{"compound": "Cs(OF2)(PF6)", "space_group": "P-1", "method": "r2SCAN+rVV10", "volumetric mass density [g cm⁻³]": 3.33, "E_hull (compound itself excluded from the hull) [meV atom⁻¹]": 34, "cohesive energy [eV atom⁻¹]": 3.54}